Simulation summary

compound	space group	functional	result
Ba2AuInCl8	P4mm	PBE+D3(BJ)	heat of formation -1.60 eV atom⁻¹
ordered Sc0.75Al0.25N	P2_1/m	mBJ	directionally averaged hole effective mass (harmonic mean) 0.480 m₀